| compound | system | theory | remark | lg(kf/s⁻¹) at 200 °C, site-normalised, unit coverages | lg(kf/s⁻¹) at 300 °C, site-normalised, unit coverages | lg(kf/s⁻¹) at 400 °C, site-normalised, unit coverages | lg(k_rev/s⁻¹) at 300 °C, site-normalised, unit coverages |
|---|---|---|---|---|---|---|---|
| reaction Ru(Me-amd)2(CO)2* + O* → Ru(Me-amd)2(CO)* + CO2* on Ru(10-15) | Me-amd: N,N'-dimethylacetamidinate | harmonic transition-state theory on r2SCAN+rVV10//rev-vdW-DF2 | the same calculation in rev-vdW-DF2 missed its lab check on barriers; only an estimate, as no saddle converged | -9.5 | -5.3 | -2.4 | -7.6 |
| elementary step CH₃CCCCH* + O* → CH₂CCCCH* + OH* on Mo(110) | - | harmonic transition-state theory on r2SCAN+rVV10//rev-vdW-DF2 | the same calculation in rev-vdW-DF2 missed its lab check on barriers | -3.4 | -0.6 | 1.4 | 9.5 |